{"compound": "LaMgPd2Zn", "space_group": "I-4m2", "system": "on the lattice of SrMgPd2Zn", "method": "r2SCAN+SOC", "average DOS within approximately ±0.2 eV of the Fermi level [states/eV per atom]": 0.503}
{"compound": "La2ScSnN", "space_group": "P4/mmm", "method": "DFT (r2SCAN)", "remark": "doubtful: the average over energy may be far from the value at the Fermi level itself, and can even change the other way", "average DOS within approximately ±0.2 eV of the Fermi level [states/eV per atom]": 0.865}
{"compound": "CaRhGa", "space_group": "P4/nmm", "method": "DFT (PBEsol)", "average DOS within approximately ±0.2 eV of the Fermi level [states/eV per atom]": 0.323, "VRH shear modulus G [GPa]": 33.99, "isotropic Young's modulus in the Voigt–Reuss–Hill (VRH) scheme [GPa]": 85.10, "elastic stiffness constant C11 [GPa]": 116.0, "elastic stiffness constant C12 [GPa]": 43.77, "elastic stiffness constant C13 [GPa]": 33.40}
{"compound": "Pt2AgZn", "space_group": "P4/mmm", "system": "at 6 GPa", "method": "AM05", "average DOS within approximately ±0.2 eV of the Fermi level [states/eV per atom]": 0.319}
{"compound": "Hf2Te", "space_group": "I4/mmm", "method": "MS2", "average DOS within approximately ±0.2 eV of the Fermi level [states/eV per atom]": 0.690, "Fermi-surface average of v_F [10⁵ m/s]": 4.977}
{"compound": "NbTiS3Te", "space_group": "P3m1", "method": "DFT (LDA)", "average DOS within approximately ±0.2 eV of the Fermi level [states/eV per atom]": 0.750}
{"compound": "RhNiAs", "space_group": "F-43m", "method": "vdW-DF3-opt1", "average DOS within approximately ±0.2 eV of the Fermi level [states/eV per atom]": 0.631, "Fermi-surface average of v_F [10⁵ m/s]": 4.035}
{"compound": "AuSbSe2", "space_group": "R-3m", "system": "on the lattice of AuIrSe2", "method": "TPSS", "average DOS within approximately ±0.2 eV of the Fermi level [states/eV per atom]": 0.089}
{"compound": "Sr2PtRh3", "space_group": "R-3m", "method": "r2SCAN+SOC", "average DOS within approximately ±0.2 eV of the Fermi level [states/eV per atom]": 0.826}
{"compound": "Pt2CdGa2", "space_group": "P-3m1", "method": "hybrid DFT (HSE06)", "average DOS within approximately ±0.2 eV of the Fermi level [states/eV per atom]": 0.295}
{"compound": "Y2Pt3PdGa2", "space_group": "P3m1", "method": "DFT (r2SCAN)", "average DOS within approximately ±0.2 eV of the Fermi level [states/eV per atom]": 0.488}
{"compound": "Zn2Si", "space_group": "Fm-3m", "system": "-2% biaxial strain in the (001) plane", "method": "DFT (LDA)", "average DOS within approximately ±0.2 eV of the Fermi level [states/eV per atom]": 0.220, "Fermi-surface average of v_F [10⁵ m/s]": 9.980, "E_strained − E_unstrained [meV per atom]": 3.800, "mean in-plane stress (negative in compression) [GPa]": -1.894}
{"compound": "NbTa4Mo", "space_group": "P3m1", "method": "HISS", "average DOS within approximately ±0.2 eV of the Fermi level [states/eV per atom]": 0.885}
{"compound": "YScNi4Ga2", "space_group": "P-6m2", "method": "r2SCAN+rVV10", "average DOS within approximately ±0.2 eV of the Fermi level [states/eV per atom]": 0.614}
{"compound": "Zn2Cu3Ge", "space_group": "R-3m", "system": "on the lattice of Mg2Cu3Ge", "method": "hybrid DFT (HSE06)", "average DOS within approximately ±0.2 eV of the Fermi level [states/eV per atom]": 0.272}
{"compound": "La4AlGa3", "space_group": "Cm", "system": "-1% biaxial strain in the (001) plane", "method": "DFT (PBEsol)", "average DOS within approximately ±0.2 eV of the Fermi level [states/eV per atom]": 0.964, "E_strained − E_unstrained [meV per atom]": 1.370, "mean in-plane stress (negative in compression) [GPa]": -0.904}
{"compound": "PdSe2F", "space_group": "C222_1", "method": "r2SCAN+rVV10", "average DOS within approximately ±0.2 eV of the Fermi level [states/eV per atom]": 0.487}
{"compound": "VPd2Au", "space_group": "P4/mmm", "method": "LDA+SOC", "average DOS within approximately ±0.2 eV of the Fermi level [states/eV per atom]": 0.839, "Fermi-surface average of v_F [10⁵ m/s]": 4.187}
{"compound": "PdCu3", "space_group": "Pmm2", "method": "DFT (r2SCAN)", "average DOS within approximately ±0.2 eV of the Fermi level [states/eV per atom]": 0.300, "Fermi-surface average of v_F [10⁵ m/s]": 7.645, "directionally averaged bare plasma frequency [eV]": 6.673, "orientationally averaged ρλ figure of merit [10⁻¹⁶ Ω m²]": 9.287}
{"compound": "ZrAgInAl", "space_group": "Pmmm", "system": "on the lattice of ZrZnInAl", "method": "hybrid DFT (HSE06)", "average DOS within approximately ±0.2 eV of the Fermi level [states/eV per atom]": 0.283, "Fermi-surface average of v_F [10⁵ m/s]": 7.303}
{"compound": "IrAg2CuAl4", "space_group": "P3m1", "method": "DFT (r2SCAN)", "average DOS within approximately ±0.2 eV of the Fermi level [states/eV per atom]": 0.223}
{"compound": "Cr4N", "space_group": "Cmmm", "method": "DFT (r2SCAN)", "average DOS within approximately ±0.2 eV of the Fermi level [states/eV per atom]": 1.075}
{"compound": "YFe2GeSi", "space_group": "I4mm", "system": "+1.5% biaxial strain in the (001) plane", "method": "DFT (PBEsol)", "average DOS within approximately ±0.2 eV of the Fermi level [states/eV per atom]": 0.906, "largest atomic spin magnetic moment [Bohr magnetons]": 0.000, "E_strained − E_unstrained [meV per atom]": 3.978, "mean in-plane stress (negative in compression) [GPa]": 3.200}
{"compound": "C54-TiSi2", "system": "+2.4% uniaxial strain along [100], other dimensions held", "method": "HSEsol", "average DOS within approximately ±0.2 eV of the Fermi level [states/eV per atom]": 0.271, "E_strained − E_unstrained [meV per atom]": 8.126, "stress along the uniaxial loading direction (positive for tension) [GPa]": 7.865}